Task: estimate the HISS result for the (11-20) surface of Cd2HgZn2Se5 [R3m] (4.2 Å film) (remark: doubtful: it includes the strain energy of another functional's geometry).
Answer: γ_surf 0.24 J/m2

Q: What does PET-MAD-S 1.6 (machine-learned potential) give for tetragonal lead telluride Pb8Te (001) [#139] (10.0 Å slab)?
A: The γ_surf is 0.26 J/m2.

Task: estimate the DFT (PBEsol) result for the (001) surface of MgB4 [Pnma] (14.8 Å film).
Answer: γ_surf 2.43 J/m2

Q: What does r2SCAN-L give for hexagonal Pt-Sn-Bi compound Pt2SnBi (11-20) [#187] (4.2 Å slab) (remark: doubtful: it includes the strain energy of another functional's geometry)?
A: The γ_surf is 0.49 J/m2.

Q: What does r2SCAN meta-GGA give for tetragonal V-Ir compound V8Ir (110) [#139] (18.8 Å slab)?
A: The γ_surf is 3.04 J/m2.

Q: What does MACE-MPA-0 (machine-learned potential) give for monoclinic La-Rh-In compound La2Rh2In3 (100) [#12] (4.7 Å slab)?
A: The γ_surf is 0.68 J/m2.

Q: What does PET-OMat-S (machine-learned potential) give for trigonal hafnium vanadium carbide Hf2VC3 (10-10) [#164] (10.9 Å slab)?
A: The γ_surf is 2.45 J/m2.

Task: estimate the BEEF-vdW result for B19 PtV (001) (9.5 Å slab) (remark: doubtful: it includes the strain energy of another functional's geometry).
Answer: γ_surf 1.98 J/m2

Task: estimate the DFT (PBEsol) result for the (110) surface of Pd2Ag2Al [I4/mmm] (4.1 Å film).
Answer: γ_surf 1.42 J/m2

Q: What does DFT (PBEsol) give for tetragonal V-Rh-Ga compound V2RhGa (100) [#139] (4.1 Å slab)?
A: The γ_surf is 2.24 J/m2.

Q: What does DFT (PBEsol) give for rhombohedral NiGeO3 (11-20) [#148] (9.9 Å slab)?
A: The γ_surf is 1.47 J/m2.

Q: What does DFT (PBEsol) give for tetragonal V-W-Cr compound V5W2Cr (100) [#139] (6.3 Å slab)?
A: The γ_surf is 3.11 J/m2.